DFT results

InAl2GaO6 [R3] by PBE+D3 (remark: doubtful: it includes the strain energy of another functional's geometry) -> energy of mixing ΔE<sub>mix</sub> (reference states: InGa<sub>3</sub>O<sub>6</sub> and InAl<sub>3</sub>O<sub>6</sub>, both in space group R3) -4.454 meV per atom
SrCu2As2 [I4/mmm], (101) surface, 7.7 Å film by GGA-PBEsol -> specific surface energy 0.77 J/m²
Cu<sub>2</sub>InGaO<sub>4</sub> [P-3m1, trigonal], Hg incorporated on the Ga sublattice, substituted fraction x = 1/4 by RPBE (remark: doubtful: it includes the strain energy of another functional's geometry) -> ΔE<sub>sub</sub> 3.37 eV
GeSb<sub>2</sub>Te<sub>4</sub> (GST-124), two-dimensional (2D) nanosheet by GGA-PBE (remark: doubtful) -> conduction band minimum below the vacuum level 4.63 eV
BiSb (bismuth antimonide) [R3m, rhombohedral], (11-20) surface plane, film 6.7 angstroms in thickness by GGA-PBEsol -> conduction band minimum below the vacuum level 4.35 eV
PrSbTe [P4/nmm] by r2SCAN+rVV10 -> electronic DOS in a window of about ±0.2 eV centered on the Fermi energy 0.236 states/eV per atom, spin polarization P close to the Fermi level 21.76 %, maximum spin magnetic moment on a single atom 1.880 Bohr magnetons
MgS<sub>2</sub> [R-3m, rhombohedral], (11-20) surface plane, film 21.9 angstroms in thickness by r2SCAN+D4 -> ionisation energy 5.32 eV
ordered EuS<sub>0.5</sub>Te<sub>0.5</sub> [P4/mmm, tetragonal] by PET-OMat-S (machine-learned potential) -> mean atomic volume 30.7 A^3/atom